Simulation summary

At the MGGAC level, cubic RuTaAs (F-43m) ((111) in-plane biaxial strain of +3%, no out-of-plane cell relaxation) shows a calculated smallest direct gap of 1.001 eV.
According to MGGAC, orthorhombic Al3AsSb2 (Imm2) has a hole mass (harmonic mean over directions) of 0.298 m_e.